Simulation summary

* melt-quenched amorphous InGaZnO4 (quench rate 270 K/ps), In atom (bonded to 5 O and 1 H; to 6 O without the defect; 2.06 Å from the defect) at an O vacancy holding one H (charge -1; as H on metal; the missing O was bonded to 2 In and 2 Zn; nearest metals Zn at 1.8 Å, In at 2.1 Å, Zn at 2.1 Å, In at 2.4 Å and Ga at 3.3 Å): LAK on r²SCAN geometries (remark: such values missed their lab check, which had only other elements; a learned potential made the glass; it may ionize in a larger cell; metals trap two of the electrons, and in HSE06 such forms are almost never as stable as charge +1) ¹¹⁵In quadrupolar coupling constant C_Q 267 MHz